First-principles data

1. surface decomposition of SiH₃F* to SiH₂F* + H* on the Si termination of tetragonal-phase WSi₂(112): optB88-vdW//rev-vdW-DF2 (remark: not checked against measurements) reaction energy (each species adsorbed separately) -1.10 eV
2. parallel MoS₂ bilayer at 50% of the in-plane displacement from AbA BcB to AbA CaC, biaxially strained by -4%, stacking written from the bottom layer up, anion sites capitalized: LDA (remark: not checked against measurements) energy relative to AbA BcB stacking 15.80 meV per unit cell, interlayer spacing between the facing atomic planes 3.120 Å
3. substitutional Hf at a top-layer Si site of the Si-terminated IrSi(011) surface, indexed with b < a < c: RPBE on rescaled rev-vdW-DF2 geometries (remark: the same calculation in rev-vdW-DF2 missed its lab check on pure metals) substitution energy (Hf taken from solid Hf, Si returned to solid Si) 0.05 eV
4. gas-phase dissociative electron attachment e⁻ + B(SMe)3 → B(SMe)2 + SMe⁻: r2SCAN-D4//ωB97X-D3(BJ) (remark: not checked against measurements) thermochemical threshold energy at 0 K 2.27 eV
5. (101) face of alpha-cristobalite SiO₂ carrying 4.9 hydroxyls per square nanometre as single silanols, C atom (in C4H11NSi; bonded to 3 H and N) of the adsorbed product of the step O-SiMe2(NMe2)* + H → O-SiMe2(NMeCH2)* + H2 (earlier: SiMe2(NMe2)2 binds at O-H and loses NMe2 as HNMe2), θ = 0.61 nm⁻²: PBEsol ΔSCF on r2SCAN+rVV10 geometries (remark: its lab check passed, but had no case like this; the product may have lower forms) core-level C 1s binding energy (from the vacuum level of the adsorbate-free surface, calibrated to one measured line) 291.22 eV
6. tetragonal (P42/nmc) ZrO2 with Sc on 6.25% of the cation sites and compensating vacancies on 1.56% of the O sites, stress-free, one quasi-random Zr30Sc2O63 cell: r2SCAN+rVV10 volume per cation site 33.38 Å³
7. elementary step Co(CO)(NO)* → Co(NO)* + CO* on CoSi₂(110) with mixed Co/Si termination: r2SCAN+rVV10//rev-vdW-DF2 (remark: this method puts whole depositions too far uphill) reaction energy (each species adsorbed separately) -0.67 eV
8. dissociation step *SiF₂(CH₃)₂ → *SiF₂CH₃ + *CH₃ on the (110) facet of W: harmonic transition-state theory on RPBE//rev-vdW-DF2 (remark: the saddle is mainly another motion than the bond's breaking; the reactant is unbound in this method, so this means little) log10 of the forward rate constant in s⁻¹ (200 °C) 0.0, log10 of the forward rate constant in s⁻¹ (300 °C) 1.9, log10 of the forward rate constant in s⁻¹ (400 °C) 3.3
9. gaseous MoHCl3⁺, doublet, cation of: trichlorohydridomolybdenum: ωB97X-D3(BJ) Mo-H distance 1.643 Å, shortest Mo-Cl distance (center to ligand) 2.140 Å, longest Mo-Cl distance (center to ligand) 2.156 Å, smallest Cl-Mo-Cl angle 113 degrees, largest Cl-Mo-Cl angle 128 degrees, smallest Cl-Mo-H angle 98 degrees
10. low-density non-crystalline InGaZnO₄ (mass density 4.75 g/cm³), O atom (bonded to 2 Ga and 2 Zn; 3.62 Å from the defect) at interstitial H (charge +1; as a hydroxyl; nearest metals Ga at 2.4 Å, Ga at 2.6 Å, Zn at 2.7 Å, Zn at 2.9 Å and In at 3.2 Å): LAK on r2SCAN geometries (remark: such values missed their lab check; a learned potential made the glass; the sign means little, as η is near 1) quadrupole coupling C_Q of ¹⁷O -2.30 MHz
11. 2nd Si-N scission intermediate (Si nitride model cluster: Si(NHSiH₃)₂F-NHSiH₃, etchant: HF, solvent: water), 3 further explicit waters, etchant at 1 mol/L, associative path; at this point: adduct: ωB97M-V/SMD//B3LYP-D4 Si-N Wiberg bond order (bond to the leaving group) 0.52, intrinsic atomic orbital charge on the central Si 1.83 e, intrinsic atomic orbital charge on the leaving N -0.95 e
12. cleavage of the Y–O bond by aqueous F⁻ in the YF₂(H₂O)-OY(OH)₂(H₂O) cluster model of Y₂O₃, explicit solvation by 3 further H2O, 1 mol dm⁻³ etchant, mechanism in which the metal first coordinates the new ligand: ωB97M-V/C-PCM//B3LYP-D4 (remark: this method missed its lab check; the change with temperature is unreliable; the metal has fewer neighbors than in many solids, so may react far more easily than its film; the metal may hold too few waters; ωB97M-V's barriers on metals are below measured ones; forms with a further bridge, which can be much lower, were left out) log10 of the Eyring rate per bond in s⁻¹ (80 °C, 1 mol/L of etchant) 3.8
13. Ru(0001) (clean surface), (1-ethyl-1,4-cyclohexadiene)(ethylbenzene)ruthenium adsorbed on a full inhibitor layer of acetic acid (bound by AcOH → C2H3O2* + ½ H2; 7.6 per nm²), less one molecule per cell,, lateral cell area: 1.57 nm²: r2SCAN+rVV10 shortest distance from the molecule's H to an inhibitor's H 2.20 Å, height of the precursor's Ru above the undisturbed layer's top heavy atom 3.9 Å, net Bader charge of the adsorbed molecule 0.01 e
14. the reaction CH3CH(CH3)CH(CH3)CH3* → CH3CH(CH3)C(CH3)CH3* + H* on Al-terminated RuAl(100): optB88-vdW//rev-vdW-DF2 (remark: the same calculation in rev-vdW-DF2 missed its lab check) activation barrier from the adsorbed reactant 1.80 eV, energy of the transition state relative to the gas-phase reactant 1.19 eV
15. Al (aluminum), substitutional Fe impurity (Fe(Al)): PBEsol (remark: it may have changed its form; this method missed its lab check) change in formation energy at a hydrostatic volume change of +1.5% 101 meV, change in formation energy at +2% biaxial strain in the (111) plane 143 meV
16. a-InGaZnO (In:Ga:Zn = 3:1:2), O atom (bonded to 3 In and 2 Zn at 2.01 to 2.53 Å), sample 6, generated by quenching, no defect introduced: HSE06 on r2SCAN geometries (remark: such values missed their lab check; a learned potential made the glass; the sign means little, as η is near 1) quadrupole coupling C_Q of ¹⁷O -2.44 MHz
17. hydroxylated α-Al₂O₃(0001) (15.3 μ-OH nm⁻²) after adsorbing 5.8 HF nm⁻², lateral cell area of 1.37 nm²: r2SCAN+rVV10 (remark: a rebuilt layer, which a real surface needn't reach) highest occupied level of the slab's upper half (relative to vacuum) -7.13 eV, lowest unoccupied level of the slab's upper half (relative to vacuum) -0.94 eV
18. porous OSG (SiCOH) network of composition Si₂₇C₁₈O₄₅H₅₄ with three Si atoms for every two methyl groups, reaction Si-CH3 + H2 → Si-H + CH4 of one molecule with one Si-CH3 bond, molecule in place before attack on Si with 3 O and 1 C ligands, at one bond of length 1.84 Å selected for a low TS, leaving C attached to 3 H and 1 Si at 109°, 111° and 112° relative to the bond: r2SCAN+rVV10 (remark: the glass is a bond-switching model) distance from the attacked Si to the leaving C 1.84 Å, distance from the attacked Si to the molecule's attacking H 4.49 Å, distance from the molecule's attacking H to the transferred H 0.74 Å, distance from the leaving C to the transferred H 3.56 Å
19. gas-phase dissociation SiH3(OCH2CF3)⁺ (in loosely held pieces) → SiH2(OCH2CF3)⁺ (rearranged) + H: ωB97M-V//ωB97X-D3(BJ) (remark: not checked against measurements) dissociation energy at 0 K -0.02 eV
20. Ag (elemental silver) [Fm3̄m, no. 225]: r²SCAN (remark: not checked against measurements) bulk ballistic conductance per area at 300 K (along [100]) 0.856 ×10¹⁵ S/m²
21. amorphous HfO₂ with 6.7 OH/nm², reaction C4H12NOSi* + H2 → C4H13NOSi + H* at a full inhibitor layer of bis(dimethylamino)dimethylsilane (bound by SiMe2(NMe2)2 + H* → SiC4H12N* + C2H7N; 1.7 per nm²), 10 Pa gas pressure, 1.19 nm² cell: transition-state theory on HSE06-D3(BJ)//r2SCAN+rVV10 (remark: r2SCAN+rVV10 missed its lab check on layers' densities and losses; one patch of a glass that a learned potential made) Arrhenius activation energy of the reaction from the adsorbed state (250 °C) 1.39 eV, log10 of the rate constant of the reaction from the adsorbed state in s⁻¹ (250 °C) -4.6, log10 of the reverse rate constant in s⁻¹ (250 °C) 7.9, Arrhenius activation energy of desorption of the gaseous product (250 °C) 1.60 eV, log10 of the rate constant of desorption of the gaseous product in s⁻¹ (250 °C) 3.8, log10 of the reaction probability per collision (250 °C) -20.6
22. Ni-doped m-ZrO₂ (P21/c), 3.12 cat% Ni, with 1.56% compensating O vacancies, fully relaxed Zr₃₁NiO₆₃ supercell, one special quasi-random structure: LDA mean static permittivity (at fixed strain) 19.3, lowest principal static permittivity (at fixed strain) 16.1, middle principal static permittivity (at fixed strain) 20.0, highest principal static permittivity (at fixed strain) 21.6
23. the gas-phase dissociative electron attachment e⁻ + SF5Br → SF5 + Br⁻: ωB97M-V//ωB97X-D3(BJ) (remark: not checked against measurements) thermochemical threshold energy at 0 K -1.41 eV
24. the aqueous cleavage of the Si-O bond of Si(OH)2F-OSi(OH)3 (a cluster model of SiO2) by OH⁻, 2 further explicit waters, etchant at 1 mol/L, an alternative to the lowest path found, associative path: r2SCAN-D4/SMD//B3LYP-D4 (remark: this method missed its lab check) Gibbs energy barrier at 25 °C (largest rise from the reactants or any minimum reached first) 42.5 kJ/mol